| Crystal | Symmetry | Method | Result |
|---|---|---|---|
| trigonal KTlZnCl6 | P312 | hybrid DFT (HSE06) | theoretical direct band gap 3.67 eV; bandgap calculated with spin–orbit coupling (SOC) 3.62 eV; theoretical lowest direct bandgap including spin-orbit interaction 3.65 eV |
| monoclinic Bi3MnSe6 | P2_1/m | r²SCAN+rVV10 | occupied Se 4p band centre relative to E_F -2.76 eV |
| Rb3HoY2Te6 | C2/m | r²SCAN+rVV10 | minimum Ho–Te interatomic distance 3.08 Å; minimum Y–Te interatomic distance 3.10 Å; minimum Rb–Te interatomic distance 3.60 Å |
| tetragonal BaPuF5 | P4/mmm | hybrid DFT (HSE06) | theoretical VBM–CBM gap 3.63 eV |
| rhombohedral Ca3Pt8Au | R3m | DFT (r2SCAN) | formation energy from the elements -0.81 eV atom⁻¹ |
| nitromagnesite (Mg(NO3)2·6H2O) | - | r²SCAN+rVV10 | electron m* (∥ b) 17 mₑ; conduction-band effective mass at 4° from [10−1] 24 mₑ; conduction-band effective mass at 5° from [101] 30 mₑ |
| orthorhombic TiWGe | Pnma | DFT (r2SCAN) | reflectance at 450 nm 49 %; reflectance at 550 nm 53 %; reflectance at 633 nm 54 %; reflectance at 650 nm 53 % |
| rhombohedral Rb4Ce3ScS8 | R-3m | hybrid DFT (HSE06) | theoretical VBM–CBM gap 2.76 eV |